[r2SCAN+D3(BJ)] AsBiCs4P2Sr4 in I4mm: mean clamped-ion dielectric constant = 5.547, orientationally averaged refractive index in the long-wavelength limit = 2.355
[DFT (PBEsol)] GaInSSe2 in Cc, under biaxial strain of -1.5% in the (010) plane (remark: doubtful): mean clamped-ion dielectric constant = 7.818, orientationally averaged refractive index in the long-wavelength limit = 2.796
[DFT (PBEsol)] AlGa2InS4Se2 in P1 (remark: doubtful: it relaxed to a cell whose proportions differ from the given one's by over 8%): mean clamped-ion dielectric constant = 6.723, orientationally averaged refractive index in the long-wavelength limit = 2.593
[DFT (PBEsol)] InGaAlP2As in Cm (remark: doubtful): mean clamped-ion dielectric constant = 10.84, orientationally averaged refractive index in the long-wavelength limit = 3.293
[DFT (PBEsol)] Ba2NiO6Pd in P-3m1 (remark: doubtful): mean clamped-ion dielectric constant = 6.118, orientationally averaged refractive index in the long-wavelength limit = 2.474
[DFT (PBEsol)] Ca4NPTe in Cmcm (remark: doubtful): mean clamped-ion dielectric constant = 8.054, orientationally averaged refractive index in the long-wavelength limit = 2.838
[r2SCAN+D3(BJ)-ATM] Mg4N6NbTa in C2: mean clamped-ion dielectric constant = 7.827, orientationally averaged refractive index in the long-wavelength limit = 2.798
[r2SCAN+D3(BJ)-ATM] AlLaO3 in Imma, at the lattice parameters of YAlO3: mean clamped-ion dielectric constant = 4.453, orientationally averaged refractive index in the long-wavelength limit = 2.110 [expt.: unstrained AlLaO3 (R-3c): refractive index 2 (single crystal, at 611 nm); unstrained AlLaO3 (phase not stated): electronic permittivity 4]